DFT (r2SCAN) predicts that Mg3InAsSe3 (R3m) has a density of 3.84 g/cm³, an energy above the lowest-energy combination of other phases of 37 meV/atom and a cohesive energy of 3.41 eV per atom.
DFT (r2SCAN) gives ordered Mg0.5Zn0.5Br2 (I4_1cd) (temperature: 300) a phonon thermal conductivity along the c axis at 300 K from r2SCAN Boltzmann transport calculations of 0.32 W/(m K).